Calculated properties

compound	space group	theory	remark	alloy formation enthalpy from the P-3m1 parent compounds Ti<sub>6</sub>Pb<sub>2</sub>O and V<sub>6</sub>Pb<sub>2</sub>O [meV/atom]
Ti<sub>5</sub>VPb<sub>2</sub>O	Cm, #8	r2SCAN-L	doubtful: it includes the strain energy of another functional's geometry	-4.606